| Crystal | Symmetry | Case | Functional | Remark | Result |
|---|---|---|---|---|---|
| TiAl3-type TaGa3 | - | - | r²SCAN + spin-orbit coupling | The undoped crystal's own electrons and holes change the coefficient by 10 μV/K or more up to 10²¹ per cm³ at 300 K, up to 10²¹ at 600 K and up to 10²¹ at 900 K, and the second set's often at heavier doping and lower temperature too. Those values, of which some even have their sign reversed, hang on the overlap, and on giving electrons and holes the same relaxation time. HSE06 gives these bands no gap | undoped Seebeck coefficient with scattering by density of states (300 K) 0 μV/K; undoped Seebeck coefficient with scattering by density of states (600 K) -2 μV/K; undoped Seebeck coefficient with scattering by density of states (900 K) -1 μV/K |
| HfTi2N3 | Immm, orthorhombic | - | PBEsol + spin-orbit coupling | - | phonon energy below which half of the resistivity at 77 K lies 22 meV |
| anduoite (RuAs2) | - | electrons | r²SCAN + spin-orbit coupling | The undoped crystal's own electrons and holes change the coefficient by 10 μV/K or more up to 10¹⁸ per cm³ at 600 K and up to 10¹⁹ at 900 K, and the second set's often at heavier doping and lower temperature too. Those values hang on the gap, and on giving electrons and holes the same relaxation time. r2SCAN usually makes a gap too narrow. HSE06 gives these bands a gap of 0.97 eV | Seebeck coefficient at 300 K (doping 1e+18 per cm³) -543 μV/K; Seebeck coefficient at 300 K (doping 1e+19 per cm³) -346 μV/K; Seebeck coefficient at 300 K (doping 1e+20 per cm³) -162 μV/K; Seebeck coefficient at 300 K (doping 1e+21 per cm³) -47 μV/K |
| SrLaAgTe2S | Cmcm | electrons | HSE06 + spin-orbit coupling | - | Seebeck coefficient at 900 K (doping 1e+18 per cm³) -577 μV/K; Seebeck coefficient at 900 K (doping 1e+19 per cm³) -380 μV/K; Seebeck coefficient at 900 K (doping 1e+20 per cm³) -196 μV/K; Seebeck coefficient at 900 K (doping 1e+21 per cm³) -67 μV/K |
| BaMgBiF | P4/nmm | - | r²SCAN+rVV10 | without LO-TO splitting | highest zone-center phonon 274 cm-1 |
| wurtzite CdS | P63mc | holes | r²SCAN + spin-orbit coupling | - | Seebeck coefficient at 900 K (doping 1e+18 per cm³) 743 μV/K; Seebeck coefficient at 900 K (doping 1e+19 per cm³) 545 μV/K; Seebeck coefficient at 900 K (doping 1e+20 per cm³) 348 μV/K; Seebeck coefficient at 900 K (doping 1e+21 per cm³) 164 μV/K |
| ordered Zr3In0.25Al0.75 | P4/mmm, tetragonal | - | r2SCAN | - | root mean square Fermi speed 0.38 ×10⁶ m/s; coupling weighted logarithmic mean phonon energy 16 meV; coupling weighted root mean square phonon energy 18 meV; lambda times mean square phonon energy 140 meV²; phonon energy below which half of lambda lies 16 meV; highest phonon energy 32 meV |
| CuAl3As2Se2 | P-4m2, tetragonal | - | r²SCAN + spin-orbit coupling | The undoped crystal's own electrons and holes change the coefficient by 10 μV/K or more up to 10¹⁸ per cm³ at 900 K, and the second set's often at heavier doping and lower temperature too. Those values hang on the gap, and on giving electrons and holes the same relaxation time. r2SCAN usually makes a gap too narrow. HSE06 gives these bands a gap of 1.97 eV | undoped Seebeck coefficient (900 K) -489 μV/K |